Computed values

According to r2SCAN, initial state alone, MgSc8In22TcS48 (space group R3, rhombohedral) (element: S) has a mean initial-state E$_{B}$(S 2p3/2) of 159.82 eV and a maximum S 2p3/2 BE difference between sites (initial-state estimate) of 0.42 eV.